Relaxed structures from a DFT study of Cd on Si's site in SiC (P63mc); 4H polytype, on the hexagonal site of Si

They can include metastable forms, forms that only their symmetry keeps from distorting, and reference structures, such as a clean host or a free molecule. Many lattices were held, and may come from another functional. Learned potentials proposed many of the starting structures, and made any amorphous part.

A supercell with the defect (80 C, 1 Cd and 79 Si atoms, net moment 2 μB), relaxed in HSE06:
160
Lattice="-6.1558 10.6622 0 7.6948 -2.6655 -10.0772 -12.3116 -5.3311 0" pbc="T T T"
Si -4.618 -2.67 -10.075
Si 4.618 -2.673 -10.072
Si 3.077 -0.002 -10.075
Si 6.155 -0.006 -10.074
Si 1.537 2.668 -10.073
Si 4.615 2.666 -10.074
C -1.558 2.399 -8.274
C -3.318 5.443 -8.27
C 0.223 5.457 -8.274
C -6.16 -5.333 -8.186
C -3.084 -5.316 -8.189
C -7.691 -2.665 -8.185
C -4.623 -2.678 -8.186
C -1.541 -2.664 -8.188
C 1.521 -2.651 -8.193
C 4.623 -2.671 -8.182
C -9.178 0.006 -8.189
C -6.14 -0.002 -8.187
C -3.095 -0.039 -8.189
C 0.006 -0.021 -8.193
C 3.08 0.001 -8.185
C -10.74 2.709 -8.189
C -7.689 2.67 -8.19
C -4.622 2.662 -8.186
C 1.542 2.672 -8.183
C -6.201 5.333 -8.191
Si -4.611 -6.202 -7.559
Si -6.16 -3.561 -7.557
Si -3.08 -3.551 -7.558
Si -0.011 -3.556 -7.558
Si -7.673 -0.887 -7.559
Si -4.622 -0.909 -7.557
Si -1.543 -0.894 -7.557
Si 1.545 -0.885 -7.553
Si 4.618 -0.893 -7.557
Si -3.108 1.733 -7.553
Si -9.224 1.782 -7.563
Si -6.158 1.773 -7.56
Si 0.022 1.756 -7.551
Si 3.08 1.78 -7.558
Si -7.718 4.444 -7.559
Si -4.674 4.438 -7.554
Cd -1.5 4.465 -7.576
Si 1.583 4.472 -7.576
Si 0.046 7.127 -7.577
Si -3.088 7.135 -7.55
C -7.697 -6.223 -5.662
C -9.237 -3.555 -5.663
C -6.159 -3.557 -5.662
C -3.079 -3.553 -5.662
C -10.768 -0.884 -5.668
C -7.691 -0.89 -5.663
C -4.62 -0.895 -5.661
C -1.54 -0.889 -5.662
C 1.539 -0.888 -5.662
C -12.307 1.778 -5.67
C -9.232 1.778 -5.665
C -6.158 1.776 -5.665
C -3.086 1.766 -5.657
C -0.003 1.777 -5.66
C -10.774 4.446 -5.662
C -7.702 4.443 -5.662
C -4.631 4.441 -5.658
C -6.158 7.108 -5.662
C -3.081 7.105 -5.66
C -1.557 4.433 -5.38
Si -6.158 -5.333 -5.04
Si -10.772 -2.659 -5.043
Si -7.696 -2.666 -5.044
Si -4.619 -2.669 -5.039
Si -1.54 -2.665 -5.038
Si -12.284 0.016 -5.019
Si -9.229 0.003 -5.043
Si -6.155 0 -5.042
Si -3.081 -0.009 -5.035
Si 0 0 -5.04
Si 3.079 0.001 -5.04
Si -1.548 2.629 -5
Si -10.771 2.667 -5.046
Si -7.694 2.666 -5.044
Si -4.622 2.664 -5.036
Si -9.237 5.333 -5.039
Si -6.167 5.333 -5.036
Si -3.115 5.342 -5
Si -4.618 7.997 -5.04
Si -1.534 7.994 -5.042
C -9.233 -5.331 -3.151
C -10.774 -2.663 -3.153
C -7.699 -2.667 -3.156
C -9.231 0.001 -3.152
C -6.154 0.002 -3.155
C 0.002 0.005 -3.156
C -13.848 2.662 -3.151
C -10.773 2.663 -3.155
C -7.69 2.664 -3.156
C -12.313 5.328 -3.151
C -4.611 7.995 -3.156
C -4.619 -2.668 -3.149
C -12.304 0.003 -3.125
C -3.078 -0.006 -3.145
C -1.542 2.645 -3.113
C -4.617 2.664 -3.146
C -9.234 5.331 -3.149
C -6.159 5.332 -3.146
C -3.095 5.338 -3.113
C -7.691 7.999 -3.15
Si -10.769 -4.44 -2.522
Si -7.694 -4.442 -2.522
Si -12.31 -1.781 -2.512
Si -9.234 -1.775 -2.523
Si -6.162 -1.774 -2.535
Si -3.076 -1.78 -2.517
Si -13.851 0.89 -2.511
Si -10.762 0.892 -2.512
Si -7.692 0.889 -2.524
Si -4.615 0.886 -2.517
Si -1.537 0.873 -2.503
Si -9.232 3.547 -2.536
Si -15.385 3.554 -2.522
Si -12.309 3.552 -2.521
Si -6.155 3.555 -2.518
Si -3.081 3.551 -2.507
Si -10.775 6.217 -2.524
Si -7.694 6.223 -2.517
Si -4.628 6.228 -2.503
Si -6.141 8.893 -2.533
C -6.122 8.903 -0.661
C -10.764 -4.434 -0.628
C -12.313 -1.78 -0.619
C -9.237 -1.774 -0.628
C -6.174 -1.768 -0.648
C -13.849 0.889 -0.617
C -10.771 0.885 -0.62
C -7.694 0.888 -0.628
C -4.614 0.887 -0.621
C -1.536 0.881 -0.611
C -9.232 3.531 -0.649
C -15.376 3.557 -0.627
C -12.305 3.553 -0.624
C -6.154 3.555 -0.621
C -3.078 3.553 -0.614
C -13.846 6.222 -0.625
C -10.773 6.217 -0.627
C -7.692 6.224 -0.622
C -4.619 6.225 -0.611
C -9.227 8.881 -0.62
Si -10.773 -2.663 0
Si -7.704 -2.665 -0.005
Si -9.232 -0.001 -0.002
Si -6.158 0.001 -0.008
Si -16.916 2.674 -0.001
Si -13.844 2.665 0.001
Si -10.773 2.658 -0.001
Si -7.692 2.661 -0.008
Si -18.454 5.334 -0.001
Si -15.386 5.333 -0.004
Si -12.312 5.329 -0.001
Si -9.233 5.312 -0.04
Si -10.788 8.003 -0.037
Si -7.651 8.019 -0.013
